First-principles data

RPBE//r2SCAN+rVV10 run on clean (0001) surface of ruthenium, 0.76 nm² supercell finished: WF = 4.80 eV
rev-vdW-DF2 run on CN adsorbed on Al/Ir-terminated IrAl(110), supercell area of 1.02 nm² finished: φ (coverage 1.0 nm⁻²) = 5.54 eV, mean atoms-in-molecules (Bader) net charge per adsorbate at 1.0 per square nanometre = -0.83 e, φ (coverage 2.0 nm⁻²) = 5.67 eV, mean atoms-in-molecules (Bader) net charge per adsorbate at 2.0 per square nanometre = -0.82 e, φ (coverage 2.9 nm⁻²) = 5.89 eV, mean atoms-in-molecules (Bader) net charge per adsorbate at 2.9 per square nanometre = -0.83 e